We ran r2SCAN on HSE06 geometries on a Hg dopant on a Si site (Hg$_{\mathrm{Si}}$) in 4H-CSi (4H polytype, charge -1, spin 1/2, on the hexagonal site of Si, about C1 symmetry, nucleus: C with 4 Si at 1.88 to 1.89 Å, 2.87 Å from the atom with the most spin) and found that its N↑ − N↓ in the atom's Voronoi cell is 0.070 electrons.
We ran PBEsol on Li/Zr co-doped rocksalt GaN with 8.33% Li and 16.7% Zr on the cation sites (fully relaxed Ga$_{36}$Zr$_{8}$Li$_{4}$N$_{48}$ supercell, one special quasi-random structure) (remark: not checked against measurements) and found that its a is 4.314 Å.